DFT results

We ran transition-state theory on optB88-vdW//r2SCAN+rVV10 on the reaction O-H* + Ru(tmm)(CO)3 → O-Ru(CO)3(tmm·H)* (Ru(tmm)(CO)3 = tricarbonyl(trimethylenemethane)ruthenium) on aminated m-HfO$_2$(001) slab carrying bridge-bonded NH$_2$ (3.8 nm⁻²) and bridge-bonded OH (3.8 nm⁻²) (surface cell area 1.06 nm², p = 10 Pa) (remark: r2SCAN+rVV10 missed its lab check on sticking probabilities; a lower path may exist; a lower, reacted state exists; crowded by its periodic images; the slab has a lower form; with estimated vibrations) and found that its lg(k/s⁻¹) for the reaction starting from the adsorbed state, 250 °C is -9.5.
When the reaction O-H* + AlHMe2 → O-AlHMe* + CH4 (AlHMe2 = hydridodimethylaluminium) at a full inhibitor layer of (dimethylamino)trimethylsilane (bound by SiMe3(NMe2) + H* → SiC3H9* + C2H7N; 2.8 per nm²), less one molecule per cell, on amorphous SiO$_2$ surface bearing 4.1 OH groups per nm² (simulation cell cross-section 1.45 nm²) is calculated with r2SCAN+rVV10 (remark: one patch of a glass that a learned potential made; the slab has a lower form), the reacting H-C distance at the transition state is 1.60 Å, the shorter forming-or-breaking Al-O distance at the TS is 1.96 Å, the transition-state Al-O distance of the reacting pairs, longer of the two is 2.67 Å, the reacting O-H distance at the transition state is 1.09 Å and the reacting Al-C distance at the transition state is 2.12 Å.